First-principles data

Calculations on the reaction Hf(OtBu)4 → Hf(OtBu)3* + OtBu* (Hf(OtBu)4 = tetrakis(tert-butoxo)hafnium) on non-crystalline Ta2O5 with 4.7 surface OH groups per square nanometer (A = 1.27 nm² per cell) with r²SCAN+rVV10 (remark: this method missed its lab check on barriers; crowded by its periodic images; one patch of a glass that a learned potential made; the slab has a lower form) yield an activation barrier (from the adsorbed state) of 0.66 eV and a transition-state energy (relative to the separated reactants) of -1.76 eV.
With HSE06-D3(BJ)//r²SCAN+rVV10 with a CCSD(T) cluster correction, we obtain for the etch step (*O)3SiCl + HF(g) + NH3(g) → (*O)3SiF + HCl(g) + NH3(g) (HF replacing Cl, with NH3 as the proton's relay) on α-cristobalite SiO2(101) surface with a coverage of 4.9 Cl/nm² (simulation cell of 1.63 nm²) (remark: r2SCAN+rVV10 missed its lab check on barriers) an activation barrier (from the adsorbed state) of 0.33 eV, a transition-state energy (relative to the separated reactants) of -0.49 eV and an overall barrier (largest rise from any state to a later one, desorption included) of 0.56 eV.
Calculations on the reaction GeH3* → GeH2* + H* (decomposition of an adsorbed fragment; the group's H moves to a surface Si atom that is three or more bonds from its site, and its Ge atom bonds to a surface Ge atom that is two bonds from its site) at the two atoms of one dimer (Si-GeH3 and Si-H) on otherwise clean Si(001)-2×1 with one Ge atom in the nearest top site of the same kind that isn't bonded to the site (A = 2.36 nm² per surface cell) with r²SCAN+rVV10 (remark: this method missed its lab check on barriers; a bare dimer is flat rather than buckled in some state; a lower path may exist; a spin crossing wasn't calculated; a structure isn't fully relaxed) yield an activation barrier of 0.65 eV and a reverse barrier of 1.24 eV.
With HSE06-D3(BJ)//r²SCAN+rVV10, we obtain for the etch step (*Si)SiH3 + HF(g) → *SiH + SiH3F(g) (HF breaking the last Si-Si back bond) on Si(111) with one H on each top Si atom (surface area of 1.15 nm² per cell) (remark: r2SCAN+rVV10 missed its lab check on barriers) an activation barrier (from the adsorbed state) of 1.59 eV, a transition-state energy (relative to the separated reactants) of 1.45 eV and a reverse barrier (from the adsorbed products) of 2.32 eV.
With r²SCAN+rVV10, we obtain for the reaction N-H* + MoOF4 → N-MoOF3* + HF on β-Si3N4(0001) with 6.0 OH/nm² and 6.0 NH/nm² (A = 1.50 nm² per cell) (remark: this method missed its lab check on barriers; a lower path may exist; includes a surface proton's move; the slab has a lower form) an activation barrier (from the adsorbed state) of 2.22 eV.
With rev-vdW-DF2//r²SCAN+rVV10, we obtain for the reaction O-H* + O-Hf(OH)3* → (O)2Hf(OH)2* + H2O (condensation; following O-H* + HfCl4 → O-HfCl3* + HCl and then O-HfCl3* + H2O → O-HfCl2(OH)* + HCl and then O-HfCl2(OH)* + H2O → O-HfCl(OH)2* + HCl and then O-HfCl(OH)2* + H2O → O-Hf(OH)3* + HCl; the grafted Hf is bonded to two O and one OH of the surface) on monoclinic HfO2(-111) with hydroxyl coverages of 2.3 OH/nm² (terminal) and 2.3 OH/nm² (bridging) (A = 1.31 nm² per surface cell) (remark: not checked against measurements) an activation barrier of 0.83 eV, a reverse barrier (from the adsorbed products) of 0.17 eV and an overall barrier (largest rise from any state to a later one, desorption included) of 1.72 eV.
Calculations on the reaction MoO2Cl2 → MoOCl2* + O* at a full inhibitor layer of HCOOH (bound by HCOOH → CHO2* + ½ H2; 7.2 per nm²) on clean (110) surface of molybdenum (A = 1.54 nm² per cell) with r²SCAN+rVV10 (remark: not checked against measurements; from a constrained structure, not a true saddle; the adsorbed precursor is ionized, so this holds only at about one per cell) yield an activation barrier (from the adsorbed state) of 0.28 eV.
With rev-vdW-DF2//r²SCAN+rVV10, we obtain for the reaction SiHCl3(g) → SiHCl2* + Cl* (dissociative adsorption) at the two atoms of one dimer (bare Si and bare Si) on otherwise hydrogen-terminated silicon (001)-(2×1) with one carbon atom just below the adsorption site (A = 2.36 nm² per surface cell) (remark: r2SCAN+rVV10 missed its lab check on barriers) an activation barrier (from the adsorbed state) of 0.18 eV, a transition-state energy (relative to the separated reactants) of -0.24 eV, a reverse barrier of 2.20 eV and an overall barrier (largest rise from any state to a later one) of 0.18 eV.
With HSE06-D3(BJ)//r²SCAN+rVV10, we obtain for the reaction SiHCl3(g) → SiHCl2* + Cl* (dissociative adsorption) at the two atoms of one dimer (bare Si and bare Si) on otherwise H-covered Si(001)-2×1, with one Sb atom in the nearest like top site that isn't bonded to the site (no H on Sb, 2.36 nm² cell) (remark: r2SCAN+rVV10 missed its lab check on barriers) an activation barrier (from the adsorbed state) of 0.13 eV, a transition-state energy (relative to the separated reactants) of -0.42 eV, a reverse barrier of 2.24 eV and an overall barrier (largest rise from any state to a later one) of 0.13 eV.
Calculations on the reaction CH3* + H* → CH4(g) (recombinative desorption) at two neighbouring top atoms (N-CH3 and N-H) on otherwise hydrogen-covered GaN(000-1) surface (H coverage of 3/4 monolayer, surface supercell of 1.05 nm²) with rev-vdW-DF2//r²SCAN+rVV10 (remark: r2SCAN+rVV10 missed its lab check on barriers; a higher saddle may lie on the way; a spin crossing wasn't calculated; the saddle covers only part of the step) yield an activation barrier of 3.99 eV.
Calculations on the reaction H2 → H* + H* (on the surface's metal atoms) on bare TiN(100) (1.16 nm² cell) with r²SCAN+rVV10 (remark: this method missed its lab check on barriers) yield an activation barrier (from the adsorbed state) of 1.18 eV and a transition-state energy (relative to the separated reactants) of 1.01 eV.
With PBE0-D3(BJ) on r²SCAN+rVV10 geometries, we obtain for the reaction Si-OH + NH3 → Si-NH2 + H2O of one molecule with one Si-OH bond in amorphous Si36O75H6 cell representing SiO2 with one OH per six silicon atoms (for a single site chosen for its low-energy transition state, bond length 1.61 Å, the Si under attack bound to 4 O and the departing O to 1 H and 1 Si at 125° to that bond) (remark: barely checked against measurements; the glass is a bond-switching model; other bonds change too; probably about 0.2 eV too low, to judge by coupled cluster on molecules; includes the molecule's move from another atom, where it may react more easily) an activation barrier (from the molecule's lowest state beside the bond) of 1.27 eV.
Calculations on the reaction SiMe3(NHSiMe3) → hmds* + H* (by N-H scission; SiMe3(NHSiMe3) = hexamethyldisilazane) on clean (0001) surface of ruthenium (A = 1.01 nm² per cell) with optB88-vdW//r²SCAN+rVV10 (remark: r2SCAN+rVV10 missed its lab check on barriers) yield an activation barrier (from the adsorbed state) of 1.26 eV and a transition-state energy (relative to the separated reactants) of 0.38 eV.
With rev-vdW-DF2//r²SCAN+rVV10, we obtain for the reaction [C2H3O2]* + Hf(NMe2)4 → NMe2* + [C2H3O2]Hf(NMe2)3* (Hf(NMe2)4 = tetrakis(dimethylamido)hafnium) at a full inhibitor layer of acetic acid (bound by AcOH + OH* → C2H3O2* + H2O; 4.1 per nm²), less one molecule per cell, on amorphous MoO3 surface bearing 4.1 OH groups per square nanometer, a model of the native oxide on Mo metal (A = 1.46 nm² per cell) (remark: not checked against measurements; from a constrained structure, not a true saddle; its electronic state is in doubt; one patch of a glass that a learned potential made; the reference layer relaxed to a lower form) an activation barrier (from the adsorbed state) of 0.20 eV.
Calculations on the reaction O-H* + WF6 → O-WF5* + HF (first ligand exchange) on hydroxylated wurtzite ZnO(0001), with 5.6 bridging OH per nm² (1.08 nm² cell) with RPBE//r²SCAN+rVV10 (remark: r2SCAN+rVV10 missed its lab check on barriers; a higher saddle may lie on the way; a more strongly bound state lies off this path; other bonds change too; the polar slab has an unscreened field) yield an activation barrier (from the adsorbed state) of 1.73 eV.
With optB88-vdW//r²SCAN+rVV10, we obtain for the reaction MoCl5 → MoCl4* + Cl* at a full inhibitor layer of acetic acid (bound by AcOH → C2H3O2* + ½ H2; 7.4 per nm²) on clean (110) surface of tungsten (A = 1.48 nm² per cell) (remark: not checked against measurements; from a constrained structure, not a true saddle; the adsorbed precursor is ionized, so this holds only at about one per cell; the inhibitors move aside, over an unknown barrier) an activation barrier (from the adsorbed state) of 4.28 eV.